With HSE06, we obtain for CrSb8W3 (#89) (remark: not the ground state; doubtful) a mixing energy relative to CrSb2 and WSb2 in the I4/mcm structure of -29.94 meV/atom. Calculations on CN3Nb2Ta2 (#6) with PBEsol yield a Debye temperature derived from elastic moduli of 646.9 K. With PBEsol, we obtain for Be2Cd3STe4 (#44) (at 2 GPa) (remark: doubtful) an average high-frequency dielectric constant of 8.299 and a n∞ (orientational average) of 2.881. With r2SCAN, we obtain for NbTi5C6 (P-3m1) an electronic density of states near the Fermi level (within about 0.4 eV) of 0.202 states/eV per atom.